DFT results

With PBEsol+D3, we obtain for In$_4$SiCS$_2$ (space group I$\bar{4}$2m) a formation energy of -0.02 eV per atom.

Calculations on a freestanding sheet of HfPtS$_4$ (space group C2/m) (1 monolayer) with MS-B86bl (remark: doubtful: it includes the strain energy of another functional's geometry) yield a formation energy of -0.91 eV per atom.

Calculations on Nb$_{10}$C$_7$ (space group C2/m) with DFT-HSE06 (remark: doubtful: it includes the strain energy of another functional's geometry) yield a formation energy of -0.71 eV per atom.

With PET-MAD-S 1.6 (machine-learned potential), we obtain for ZnSbTe$_2$Cl (space group C2/m) a formation energy of -0.47 eV per atom.

Calculations on Nb$_3$VN$_4$ (space group P3m1) with PET-OMAD-S (machine-learned potential) yield a formation energy of -0.90 eV per atom.

Calculations on MgZn$_4$S$_3$Te$_2$ (space group R3m) with SCAN (remark: doubtful: it includes the strain energy of another functional's geometry) yield a formation energy of -0.75 eV per atom.

With DFT-r2SCAN, we obtain for NaYSSe (space group R3m) a formation energy of -2.08 eV per atom.

Calculations on a freestanding sheet of 3R-WS$_2$ (space group R3m) (1 monolayer) with rev-vdW-DF2 yield a formation energy of -0.91 eV per atom.